Calculated properties

trigonal Mg2SrH6 (P-31m, trigonal), -0.75% biaxial strain in the (11-20) plane
functional: HISS
remark: without LO-TO splitting
top zone-centre optical mode: 1384 cm-1